Calculated properties

Q: What does r2SCAN+U give for MnNiLiO4 [Imma]?
A: The electron mass in the lightest direction is 1.68 mₑ, the electron mass in the heaviest direction is 4.07 mₑ, the density-of-states mass of the electrons is 3.15 mₑ, the electrons' distance to the next band at their edge is 0.13 eV, the electrons' least distance to the next band, among the states near their edge is 0.00 eV and the distance from the electrons' edge to the other spin's is 1.36 eV.

Task: estimate the r²SCAN result for YAsTe [Pnma].
Answer: electron mass in the lightest direction 0.19 mₑ, electron mass in the heaviest direction 0.26 mₑ, density-of-states mass of the electrons 0.34 mₑ, electrons' distance to the next band at their edge 0.00 eV, electrons' least distance to the next band, among the states near their edge 0.00 eV and distance from the electrons' edge to the other spin's 0.00 eV

Q: What does r2SCAN+rVV10 give for Ca2SrSb2 [P-3m1]?
A: The electron mass in the lightest direction is 0.57 mₑ, the electron mass in the heaviest direction is 0.98 mₑ, the electrons' distance to the next band at their edge is 1.12 eV, the electrons' least distance to the next band, among the states near their edge is 0.80 eV, the distance from the electrons' edge to the other spin's is 0.00 eV and the hole mass in the lightest direction is 0.28 mₑ.

Task: estimate the r²SCAN result for chalcopyrite cadmium tin phosphide [I-42d].
Answer: electron mass in the lightest direction 0.08 mₑ, electron mass in the heaviest direction 0.08 mₑ, electrons' distance to the next band at their edge 1.01 eV, electrons' least distance to the next band, among the states near their edge 0.92 eV, distance from the electrons' edge to the other spin's 0.00 eV and hole mass in the lightest direction 0.32 mₑ
In the lab, it shows an electron mass of 0.035 m_e (density-of-states).